Calculated properties

With ωB97M-V/SMD//B3LYP-D4 with no outer waters, we obtain for [TeO2F4]2- (solvent: water) (octahedral coordination, spin singlet) an intrinsic atomic orbital charge on Te of 2.87 e, a mean intrinsic atomic orbital charge per F ligand of -0.67 e and a mean intrinsic atomic orbital charge per oxo ligand of -1.1 e.

Calculations on SiF2 at the mono-H-terminated Si(111) surface, one H per topmost Si (coverage 0.87 × 10¹⁴ cm⁻², molecular state) with r²SCAN+rVV10 yield a deformation energy of the surface of 0.04 eV, a deformation energy of the adsorbate of 0.01 eV, an interaction energy of the deformed adsorbate and surface of -0.34 eV, a nonlocal dispersion term of the adsorption energy of -0.14 eV, a zero-point energy change on adsorption of 0.02 eV and a highest harmonic wavenumber of the adsorbate of 817 cm-1.

With LAK on r²SCAN geometries, we obtain for a Ga atom (bonded to 4 O; 3.70 Å from the defect) at an O vacancy holding two H (charge +2; as one H on metal and a hydroxyl; the missing O was bonded to 1 In, 1 Ga and 1 Zn; nearest metals Ga at 1.8 Å, In at 2.1 Å, Zn at 2.6 Å, Ga at 3.1 Å and Zn at 3.8 Å) in amorphous InGaZnO4 of low density (4.75 g/cm³) (remark: such values missed their lab check; a learned potential made the glass) a quadrupole coupling C_Q of ⁷¹Ga of 21.4 MHz.

Calculations on the aqueous conversion of [In(N2H5)(OH)(H2O)4]³⁺ (octahedral, singlet, ligand bound by 1 amine N, protonated at amine N) to [In(N2H4)(H2O)5]³⁺ (octahedral, singlet, ligand bound by 1 amine N) (balanced by liquid water; ligand, in any protonation state: hydrazine) with LC-ωPBE-D3(BJ)/SMD//B3LYP-D4 with no outer waters (remark: not checked against measurements) yield a standard Gibbs energy change at 25 °C of -8.5 kJ/mol.